DFT results

We ran r²SCAN+U on Rb2NaMnF6 in I4/mmm (at T = 300 K) and found that its 50% thermal conductivity accumulation frequency at 100 nm grain size is 59 cm-1 and its 90% thermal conductivity accumulation frequency at 100 nm grain size is 245 cm-1.
We ran DFT (r2SCAN) on Rb10SrSn12 in I-43m (at 300 K) and found that its 50% thermal conductivity accumulation frequency at 100 nm grain size is 18 cm-1 and its 90% thermal conductivity accumulation frequency at 100 nm grain size is 52 cm-1.
We ran DFT (r2SCAN) on SrGa2(P2O7)2 in P-1 (at 300 K) and found that its 50% thermal conductivity accumulation frequency at 100 nm grain size is 98 cm-1 and its 90% thermal conductivity accumulation frequency at 100 nm grain size is 264 cm-1.
When Ca3AlP3 in Cmce (at T = 600 K) is calculated with DFT (r2SCAN), the 50% thermal conductivity accumulation frequency at 100 nm grain size is 60 cm-1 and the 90% thermal conductivity accumulation frequency at 100 nm grain size is 168 cm-1.
When MoO(PO4) in Cc (at T = 600 K) is calculated with r²SCAN+U, the 50% thermal conductivity accumulation frequency at 100 nm grain size is 72 cm-1 and the 90% thermal conductivity accumulation frequency at 100 nm grain size is 354 cm-1.
When Ag2InGaO4 in P-3m1 (at T = 300 K) is calculated with DFT (r2SCAN), the 50% thermal conductivity accumulation frequency at 100 nm grain size is 106 cm-1 and the 90% thermal conductivity accumulation frequency at 100 nm grain size is 230 cm-1.
We ran r²SCAN+U on bismuth nickel manganese oxide in C2/c (at T = 600 K) and found that its 50% thermal conductivity accumulation frequency at 100 nm grain size is 52 cm-1 and its 90% thermal conductivity accumulation frequency at 100 nm grain size is 270 cm-1.
When BiScO4 in P2/c (at T = 300 K) is calculated with DFT (r2SCAN), the 50% thermal conductivity accumulation frequency at 100 nm grain size is 82 cm-1 and the 90% thermal conductivity accumulation frequency at 100 nm grain size is 274 cm-1.
When Ca2Ga2Se2S3 in P-3m1 (at T = 600 K) is calculated with r²SCAN+rVV10, the 50% thermal conductivity accumulation frequency at 100 nm grain size is 71 cm-1 and the 90% thermal conductivity accumulation frequency at 100 nm grain size is 135 cm-1.
When Sr9Cu2Zn4O14 in C2/m (at T = 300 K) is calculated with DFT (r2SCAN), the 50% thermal conductivity accumulation frequency at 100 nm grain size is 61 cm-1 and the 90% thermal conductivity accumulation frequency at 100 nm grain size is 159 cm-1.
When copper germanate in C2/m (at T = 600 K) is calculated with r²SCAN+rVV10, the 50% thermal conductivity accumulation frequency at 100 nm grain size is 97 cm-1 and the 90% thermal conductivity accumulation frequency at 100 nm grain size is 264 cm-1.
We ran DFT (r2SCAN) on Na2Zn2Si2O7 in Ama2 (at T = 600 K) and found that its 50% thermal conductivity accumulation frequency at 100 nm grain size is 62 cm-1 and its 90% thermal conductivity accumulation frequency at 100 nm grain size is 166 cm-1.
We ran DFT (r2SCAN) on CaB4S7 in Pmn21 (at T = 300 K) and found that its 50% thermal conductivity accumulation frequency at 100 nm grain size is 204 cm-1 and its 90% thermal conductivity accumulation frequency at 100 nm grain size is 356 cm-1.
We ran r²SCAN+rVV10 on In2GeTe in I-42d (at T = 300 K) and found that its 50% thermal conductivity accumulation frequency at 100 nm grain size is 42 cm-1 and its 90% thermal conductivity accumulation frequency at 100 nm grain size is 98 cm-1.
We ran DFT (r2SCAN) on Tb2SiO4Se in Pbcm (at T = 300 K) and found that its 50% thermal conductivity accumulation frequency at 100 nm grain size is 73 cm-1 and its 90% thermal conductivity accumulation frequency at 100 nm grain size is 316 cm-1.
When BaPdO2 in Cmcm (at T = 600 K) is calculated with DFT (r2SCAN), the 50% thermal conductivity accumulation frequency at 100 nm grain size is 84 cm-1 and the 90% thermal conductivity accumulation frequency at 100 nm grain size is 228 cm-1.